DFT results

r2SCAN+rVV10//rev-vdW-DF2 gives NH3 adsorbed on Si-terminated IrSi(011) (axes b < a < c) (remark: the same calculation in rev-vdW-DF2 missed its lab check) an adsorption energy E_ads (negative = bound) of -1.49 eV.
r2SCAN+rVV10//rev-vdW-DF2 gives SiH4 adsorbed on Rh(111) precovered with 7.0 Cl per nm² (1.01 nm² cell) (remark: the same calculation in rev-vdW-DF2 missed its lab check on clean surfaces; an adsorbed state may be short-lived; it may split as it lands; the slab's lower magnetic state isn't used) an adsorption energy E_ads (negative = bound) of -1.36 eV.
RPBE-D3//r2SCAN+rVV10 predicts that C2H4 adsorbed on bare monoclinic HfO2(-111) (coverage 0.76 per nm², intact) has an adsorption energy (negative if bound) of -0.53 eV.
RPA@PBEsol//r2SCAN+rVV10 predicts that AlCl3 adsorbed on bare Cu(111) (coverage 1.14 per nm², intact) (remark: not checked against measurements; counts from the monomer, though the vapour can be largely dimers) has an adsorption energy (negative if bound) of -1.02 eV.
RPBE-D3//r2SCAN+rVV10 gives OH adsorbed on GaN(0001), with OH on three in four of the top Ga atoms and H2O on the rest (molecular adsorption, coverage 0.95 nm⁻²) (remark: not checked against measurements; a self-trapped state could be lower; the gap nearly closes, so it's sensitive to the cell and method; the slab has an unscreened polarization field; the surface is metastable, as it has a lower form; at best metastable, as a reacted form is lower in r2SCAN+rVV10; a bond of the surface opens) an adsorption energy (negative if bound) of -0.51 eV.
RPBE//rev-vdW-DF2 gives adsorbed N2O on W(110) (remark: the same calculation in rev-vdW-DF2 missed its lab check; some starts fell apart, so it may be short-lived) an adsorption energy E_ads (negative = bound) of -0.27 eV and a formation energy w.r.t. NH3(g) + H2O(g) + H2(g) of 4.10 eV.
RPBE-D3//r2SCAN+rVV10 predicts that butane adsorbed on hydroxylated α-Al2O3(0001), with 15.3 bridging OH per nm² (molecular adsorption, coverage 0.73 nm⁻²) (remark: not checked against measurements) has an adsorption energy (negative if bound) of -0.48 eV.
rev-vdW-DF2 gives Ru(cymene)(chd) adsorbed on Ru(0001) precovered with 5.7 NH per nm² (1.59 nm² cell, chd: 1,3-cyclohexadiene, cymene: p-cymene) (remark: this method missed its lab check on clean surfaces) an adsorption energy E_ads (negative = bound) of -1.11 eV.